Computed values

monoclinic Ba₂CN₂Br₂ (space group C2/m) / HSEsol (remark: doubtful) / hole mass (harmonic mean over directions): 2.124 m_e
rhombohedral TaBiBa₂O₆ (space group R-3), Zn_Bi defect, 1 in every 4 substituted / r2SCAN / lattice constant a: 5.996 Å / lattice constant c: 14.60 Å / mean distance from the doped site to its 6 nearest neighbours: 2.224 Å / change in volume per atom: -3.954 %
orthorhombic Au₈Sc₅Hf (space group Cmmm) / HSE06 / calculated band gap: 0.0 eV
tetragonal Ga₃Pt₄ScLa₂ (space group P-4m2), Cᵢ⁰ defect, 30-atom simulation cell / HSE06 / density of states within about 0.4 eV of the Fermi level: 0.457 states/eV per atom
orthorhombic BiSn₂Au₆Sb₃ (space group Amm2) / r²SCAN+SOC (remark: doubtful: it includes the strain energy of another functional's geometry) / formation energy: 0.0 eV/atom
A15 SnV₃, In_V defect, 1 in every 24 substituted / PBEsol / substitution energy: 0.8 eV
monoclinic LaSr₂NaS₄ (space group P2/m), V_Sr⁰ defect (site 2 of 2), relative to the pure elements, supercell of 32 atoms / BLYP (remark: doubtful: it includes the strain energy of another functional's geometry) / formation energy: 6.9 eV
tetragonal ScAsTe (space group P4/nmm) / r²SCAN+SOC / density of states within about 0.4 eV of the Fermi level: 0.299 states/eV per atom
hexagonal Ru₁₂Sc₂P₇ (space group P-6) / v2-sregTM / density of states within about 0.4 eV of the Fermi level: 0.520 states/eV per atom
(0001)-oriented trigonal Co₉MoTa₂ surface (space group P-3m1), 6.2 Å thick / PBEsol / density of states within about 0.2 eV of the Fermi level: 1.220 states/eV per atom / spin polarisation near the Fermi level: -50.13 % / largest spin moment on one atom: 0.840 μB
(001)-oriented monoclinic AlGa₂InSe₆ surface (space group C2/c), 13.0 Å thick / LDA / calculated band gap: 0.8 eV
hexagonal InCr₄GeC₂ (space group P-6m2), Al_Ge defect, 1 in every 4 substituted / MS0 / density of states within about 0.4 eV of the Fermi level: 0.530 states/eV per atom / spin polarisation near the Fermi level: 25.14 % / largest spin moment on one atom: 2.328 μB
monoclinic Nb₂S (space group C2/m), N_S defect (site 1 of 2), 1 in every 12 substituted / HSE06 / density of states within about 0.4 eV of the Fermi level: 0.426 states/eV per atom
TaHfS₂Se₂, substitutional vanadium impurity at the Hf site in a sheet, 1 in every 6 substituted / LDA (remark: doubtful) / work function: 5.2 eV
Zr₃S₂Se₄, freestanding sheet / r²SCAN+rVV10 / electron affinity: 5.2 eV
(110)-oriented tetragonal Hf₃P surface (space group I-4), 15.0 Å thick / MGGAC / work function: 3.4 eV
tetragonal AgMg₂GeTe₄ (space group I-42m), V_Ge⁰ defect, 32-atom simulation cell / r2SCAN / density of states within about 0.4 eV of the Fermi level: 0.131 states/eV per atom
Cd2Zn2S3Se (space group R3m), (11-20) surface, 10.0 Å film / mBEEF / ionization energy: 6.3 eV
monoclinic AlGa₆P₂As₅ (space group Cm), Se_P defect (next to 1 Al and 3 Ga), 1 in every 6 substituted / HSE06 (remark: doubtful: it includes the strain energy of another functional's geometry) / substitution energy: 1.0 eV
ZrNb3Fe4P4 (space group Pm) / r2SCAN / mean distance from Zr to its 16 nearest neighbours: 2.884 Å / mean distance from Nb to its 16 nearest neighbours: 2.864 Å
(11-20)-oriented rhombohedral HoLiSe₂ surface (space group R-3m), 4.0 Å thick / PBEsol / largest spin moment on one atom: 3.778 μB
Ta2TiSiC4 (space group P3m1) / PET-OMAD-S (machine-learned potential) (remark: without LO-TO splitting) / highest zone-center phonon frequency: 739 cm-1
Al3PAs2 (space group I-4m2), (100) surface, 4.0 Å film / BLYP / ionization energy: 5.3 eV
(010)-oriented triclinic InCsBr₃ surface (space group P-1), 22.5 Å thick / HSE06 / mean distance to the nearest neighbour: 2.797 Å / distance between the film's outermost nuclei: 20.76 Å / shortest distance between two atoms: 2.553 Å
(110)-oriented tetragonal Al₄Cu₃Mn surface (space group P4/mmm), 6.2 Å thick / r2SCAN / density of states within about 0.2 eV of the Fermi level: 0.316 states/eV per atom / spin polarisation near the Fermi level: -33.56 % / largest spin moment on one atom: 3.879 μB
monoclinic AgNi₂Pd₃V₆ (space group C2/m) / r2SCAN / formation energy: 0.0 eV/atom
Lu2ZrO5 (space group Cmcm), (110) surface, 7.6 Å film / rev-vdW-DF2 / electron affinity: 2.3 eV
rhombohedral Ni₅PdTe₆Se₂ (space group R3m) / r2SCAN / density of states within about 0.4 eV of the Fermi level: 0.585 states/eV per atom / energy of mixing from PdNi5Se8 and PdNi5Te8 in the F-43m structure: 14.77 meV/atom
trigonal W₃NbS₆Se₂ (space group P3m1), V_Nb⁰ defect, relative to the pure elements, supercell of 48 atoms / rVV10 / formation energy: 5.1 eV
CaHF (space group Pmc21) / HSE06 / energy of mixing from CaF2 and CaH2 in the Pnma structure: 27.89 meV/atom
(110)-oriented wolframite-type MoFeO₄ surface, 3.6 Å thick / HSE06 (remark: doubtful) / calculated band gap: 1.6 eV
triclinic W₂NCl₈ (space group P-1), O_N defect, 1 in every 4 substituted / rVV10 / substitution energy: -2.0 eV